Calculated properties

hydroxylated monoclinic HfO2(-111), with 2.3 terminal OH and 2.3 bridging OH per nm², band of the Hf-O stretch of O bonded to three Hf and Si (one mode per cell) at the reacting site after the step O-H* + Si(nPr)Cl3 → O-Si(nPr)Cl2* + HCl, 1.3 nm² cell by r2SCAN+rVV10 (remark: the product may have lower forms) → avg. bond length (stretching bonds) 2.334 Å, Cartesian force constant of the bonded pair projected onto the bond axis 0.0 eV/Å²
RuSi in Pm-3m, No. 221, migration of the Si vacancy, self-diffusion, rich limits set by the pure elements or spontaneous vacancies, ignoring other compounds by RPBE on r2SCAN geometries (remark: the same calculation in r2SCAN missed its lab check; diffusion in real samples may be far faster) → Ru-rich activation energy for diffusion via equilibrium vacancies 1.76 eV, Si-rich activation energy for diffusion via equilibrium vacancies 2.23 eV
amorphous In-Ga-Zn-O (In:Ga:Zn = 1:4:1), O atom (bonded to 1 In and 3 Ga; to 1 In and 2 Ga without the defect; 3.20 Å from the defect) at an O vacancy holding two H (charge +2; as one H on metal and a hydroxyl; the missing O was bonded to 2 Ga and 1 Zn; nearest metals Ga at 1.8 Å, Ga at 1.9 Å, Zn at 2.6 Å, Ga at 2.9 Å and Ga at 3.7 Å) by DFT-r2SCAN (remark: such values missed their lab check; a learned potential made the glass) → ¹⁷O QCC (C_Q) 3.27 MHz, asymmetry parameter η of the electric field gradient tensor 0.70
clean NiSi(010) surface (indexed in Pnma with b as the shortest axis), O atom (bonded to C and Ti, and to Ni of the surface) of intact adsorbed Ti(OiPr)4, coverage 0.44 per nm² by PBEsol ΔSCF on r2SCAN+rVV10 geometries (remark: not checked against measurements; the thin slab distorts; the surface is metastable, as it has a lower form; partly dissociated, with a bond stretched by over 18%) → core-level O 1s binding-energy shift (relative to O bonded to C and Ti in gaseous Ti(OiPr)4, after adding the adsorbate-free surface's work function) -0.15 eV